Calculated properties

Au3Ga4SiSr2 [P-4m2]
functional: r2SCAN
states at the Fermi level per eV per atom of its element (Sr 4d): 0.43
states at the Fermi level per eV per atom of its element (Au 5d): 0.099
states at the Fermi level per eV per atom of its element (Ga 4s): 0.066
states at the Fermi level per eV per atom of its element (Ga 4p): 0.44
states at the Fermi level per eV per atom of its element (Si 3p): 0.31

CoZn15 [P-6m2]
functional: r2SCAN
states at the Fermi level per eV per atom of its element (Co 3d): 1.11
states at the Fermi level per eV per atom of its element (Zn 3d): 0.005